[r2SCAN meta-GGA] FeRbSe2 in C2/c, #15, neutral missing Rb atom (V_Rb), 32-site supercell (remark: doubtful: the moment doesn't fit the electron count, so bands are partly filled on this k-mesh): computed widest gap near the Fermi level = 1.001 eV, computed gap between filled and empty levels = 0.000 eV